Simulation summary

Q: What does r2SCAN shifted to the HSE06 gap give for hexagonal Na₃Ca₄P₃O₁₅Te in P6₃?
A: The ordinary refractive index at 589 nm is 1.70 and the refractive index at 589 nm for light polarized along c is 1.66.

Task: estimate the r2SCAN+rVV10 shifted to the HSE06 gap result for orthorhombic In₂CdBr₄ in Pbam.
Answer: refractive index along the a axis at 589 nm 2.43, RI at 589 nm (along b) 2.34 and refractive index at 589 nm for light polarized along c 2.44